{"formula": "HfZr3Ir4Ni4", "sg": "Cm", "xc": "r2SCAN", "formation energy [eV per atom]": -0.68}
{"formula": "zinc selenide (100) surface", "sg": "#136", "case": "10.3 Å thin film", "xc": "HSE06", "ionization potential [eV]": 6.40, "experimental value": "ZnSe (F-43m): ionisation energy = 6.7 eV (approximate)"}
{"formula": "VSn3SSe7", "sg": "#8", "case": "atomically thin sheet, 1 ML", "xc": "rVV10", "formation energy [eV per atom]": -0.27}
{"formula": "V5Mo (110) surface", "sg": "#12", "case": "11.0 Å thin film", "xc": "HISS", "density of states within about 0.2 eV of the Fermi level [states/eV per atom]": 0.775}
{"formula": "ScCoGe", "case": "(10-10)-oriented slab, approximately 11 Å thick, indexed in the ordered unit cell, with Ti on the outermost Sc sites", "xc": "PBEsol", "net magnetic moment [μB per atom]": 0.12}
{"formula": "CaY2Se4", "sg": "Imma", "case": "(110) surface, 8.7 Å film", "xc": "HSEsol+SOC", "computed band gap [eV]": 2.38}
{"formula": "Ti2Sn3S6Se4", "sg": "#156", "case": "neutral Se antisite on the S site (Se_S) (site 4 of 6), supercell size: 45 atoms", "xc": "LDA", "computed gap between filled and empty levels [eV]": 0.016}
{"formula": "Mg2NiGa3", "case": "(010)-oriented slab, approximately 8 Å thick, indexed in the ordered unit cell, with Cd on the outermost Mg sites", "xc": "HSE06", "remark": "doubtful", "density of states within about 0.2 eV of the Fermi level [states/eV per atom]": 0.309}
{"formula": "LiInSi2O6", "sg": "C2/c", "case": "(001) surface, 10.1 Å film", "xc": "PBEsol", "electron affinity [eV]": 4.42}
{"formula": "indium bismuthide (11-20) surface", "sg": "#187", "case": "5.1 Å thin film", "xc": "optPBE-vdW", "remark": "doubtful", "density of states within about 0.2 eV of the Fermi level [states/eV per atom]": 0.534}
{"formula": "Pt11In5", "sg": "#10", "case": "neutral Pt vacancy defect (Vac_Pt) (site 1 of 7), supercell size: 32 atoms", "xc": "r2SCAN", "mean outward shift of the defect site's first shell of neighbours [Å]": -0.047, "largest shift of a host atom [Å]": 0.163}
{"formula": "ordered NbAs0.25P0.75", "sg": "#8", "case": "neutral As antisite on the P site (As_P) (site 5 of 6), 32 atoms per supercell, pure elements as reference", "xc": "r²SCAN+D3(BJ)+SOC", "remark": "doubtful: it includes the strain energy of another functional's geometry", "formation energy [eV]": 0.62}
{"formula": "ordered Zr0.5Ti0.5B2 (11-20) surface", "sg": "#191", "case": "4.6 Å thin film", "xc": "PBEsol", "remark": "doubtful", "density of states within about 0.2 eV of the Fermi level [states/eV per atom]": 0.419}
{"formula": "K7TaAs4", "sg": "#31", "case": "neutral As vacancy defect (Vac_As) (6-fold site), 24 atoms per supercell, pure elements as reference", "xc": "TM", "remark": "doubtful: it includes the strain energy of another functional's geometry", "formation energy [eV]": 3.24}
{"formula": "Y2ZnIn (110) surface", "sg": "#225", "case": "10.3 Å thin film", "xc": "r2SCAN", "mean distance to the nearest neighbour [Å]": 3.138, "distance between the film's outermost nuclei [Å]": 7.991, "shortest distance between two atoms [Å]": 3.091}
{"formula": "niobium disulfide", "sg": "#187", "xc": "optB88-vdW", "density of states within about 0.4 eV of the Fermi level [states/eV per atom]": 0.733}